We ran LAK on hexagonal Laves phase YOs₂ (remark: not checked against measurements; the lattice has imaginary phonons at 295 K in one or more functionals) and found that its specific Sharvin conductance, (0001) plane is 0.778 ×10¹⁵ S/m², its specific Sharvin conductance, (101̄0) plane is 0.595 ×10¹⁵ S/m², its specific Sharvin conductance, (112̄0) plane is 0.605 ×10¹⁵ S/m², its specific Sharvin conductance, (101̄1) plane is 0.693 ×10¹⁵ S/m² and its orientation-averaged ballistic conductance per unit area is 0.705 ×10¹⁵ S/m².

We ran r²SCAN+rVV10 on the etch step H(g) → H (on the site's neighbour N), with the surface's Si-N parted (the first reaction of H• near the Si-N back bond of (*N)2SiF2; once the site has reacted with 1 HF) on amorphous Si3N4 with 4.3 F and 4.3 NH per nm² (near the site: one N that starts bonded to Si at 1.72, Si at 1.74 and Si at 1.77 Å, 1.16 nm² cell) (remark: one patch of a glass that a learned potential made; one site of one small amorphous model; the surface is metastable, as it has a lower form) and found that its vacuum-aligned HOMO level of the starting slab is -6.28 eV, its lowest unoccupied level of the slab relative to the vacuum level before reaction is -2.10 eV, its μ⊥(TS) − μ⊥(initial surface) per cell, positive toward the vacuum is -0.02 e Å and its partial atomic charge (Hirshfeld) of the reacting N in the transition structure is -0.27 e.